Computed values

IrNi$_{8}$Ta$_{2}$ in C2/m, no. 12, -0.75% biaxial strain in the (001) plane by HSE06 => calculated E$_{g}$ 0.0 eV